{"formula": "monoclinic CuAg₄I₅", "sg": "C2/m, No. 12", "xc": "r²SCAN+rVV10, harmonic", "square root of the one-axis MSD of silver atoms at 298 K from vdW-corrected r²SCAN [Å]": 0.198}